DFT results

KBC (P6_3/mmc, No. 194)
functional: RPA@r2SCAN
formation energy from the elements: 0.1 eV/atom

BaCaBiF (P4/nmm)
functional: DFT-r2SCAN
density: 5.496 g/cm³
nearest-neighbor distance averaged over all atoms: 2.950 Å
length of lattice vector a: 4.994 Å
avg. NN distance at the Ca site (8 neighbors): 3.354 Å

Ga4NP2Bi (Pmm2, No. 25)
functional: DFT-PBEsol
formation energy from the elements: -0.1 eV/atom

hafnium germanide (HfGe) (P6_3/mmc, No. 194), hexagonal wurtzite as starting point
functional: HSE12s
DOS within ~0.2 eV of EF: 0.133 states/eV per atom